Simulation summary

Crystal; Symmetry; Case; Functional; Remark; Result
Rh6CuAl5; No. 65; (010) slab, 12.6 Å slab; r2SCAN+D3(BJ)-ATM; -; surface energy 2.53 J/m²
La2Ir4Sn3Sb; No. 115; neutral point defect O_i, supercell size: 30 atoms; GAM; -; density of states within about 0.4 eV of the Fermi level 0.580 states/eV per atom
Fe2Co2PtNi; No. 156; neutral point defect Ni_Co (11-fold site), relative to the pure elements, supercell of 36 atoms; DFT-HSE06; doubtful: it includes the strain energy of another functional's geometry; formation energy -0.18 eV
TaNbAs2; No. 44; neutral point defect V_Nb, in-plane biaxial strain of -2.4%, (001)-oriented ({001} in the tetragonal setting), supercell size 36 atoms; DFT-PBEsol; -; "mean outward shift of the defect site's first shell of neighbours -0.078 Å; largest shift of a host atom 0.107 Å"
CdAlSbS; No. 160; (11-20) slab, 4.3 Å slab; HISS; -; ionization energy 6.14 eV
YCo2Ge2; No. 67; point defect Al_Co (5-fold site), 1 of 12 replaced; r2SCAN+rVV10; -; density of states within about 0.4 eV of the Fermi level 0.594 states/eV per atom
GaPSe3Te; No. 1; -; DFT-r2SCAN; -; "lattice constant a 5.924 Å; lattice constant b 6.105 Å; lattice constant c 6.287 Å"
Zr6AlN; No. 148; (11-20) slab, 4.2 Å slab; DFT-PBEsol; -; surface energy 1.88 J/m²